At the HSE06 ΔSCF on r²SCAN+rVV10 geometries level, a surface Ti atom (bonded to 5 O, and to O of the adsorbate; 0.9 Å below the adsorbate-free surface's top heavy atom; one of 2 alike) beside intact adsorbed W(CO)6 on bare anatase TiO2(101) (coverage 0.86 per nm²) (remark: its lab check passed, but had no case like this; its calibration, in a metal, may not carry over; less sure, as electrons probably drifted into a level that the hole pulls down; less sure for a transition metal in a compound) shows a core-level Ti 2p3/2 binding energy (from the vacuum level of the adsorbate-free surface, calibrated to one measured line) of 463.53 eV.
According to HSE06, F on O's site next to Ti on Zr's site in monoclinic ZrO2 in P21/c (charge -1, spin 1, on the O site with 3 Zr at a mean 2.09 Å, about C1 symmetry, nucleus: Ti with 6 O at 2.14 to 2.29 Å and 1 F at 2.20 Å, part of the defect and with the most spin) (remark: transition-metal guests' couplings missed their lab check; the orbital term is left out, and may be large) has an axial ⁴⁷Ti hyperfine coupling b (A∥ = a + 2b) of -2.52 MHz.
According to r²SCAN + harmonic transition-state theory, migration of the fluorine interstitial in Ti2AlN in P63/mmc (in the fastest direction, within the (001) plane, under 1 bar each of HF and H2, as if the solution stayed dilute and no compound formed) (remark: not checked against measurements; one saddle of the network is mostly a move of host atoms, with an assumed prefactor) has a log10 of the permeability in atoms/(m s) (100 °C) of 0.4, a log10 of the permeability in atoms/(m s) (400 °C) of 8.2 and a log10 of the permeability in atoms/(m s) (800 °C) of 11.9.
According to r²SCAN, an O atom (bonded to 2 Ga and 1 Zn; 3.70 Å from the defect) at interstitial H (charge +1; as a hydroxyl; nearest metals Ga at 2.4 Å, Zn at 2.5 Å, Zn at 2.5 Å, Ga at 2.6 Å and Ga at 2.8 Å) in amorphous Ga-Zn oxide (Ga:Zn = 5:1) (remark: such values missed their lab check; a learned potential made the glass) has a quadrupole coupling C_Q of ¹⁷O of 5.17 MHz and a field-gradient asymmetry η of 0.54.